Computed values

According to RPBE at r2SCAN's lattice, a defect pair of a C vacancy defect and a N atom occupying a C lattice site in 3C-carborundum (polytype 3C, total charge Q = 0, local symmetry Cs) has a ⟨d(N–Si)⟩ over 3 Si neighbors of the defect N of 1.811 Å.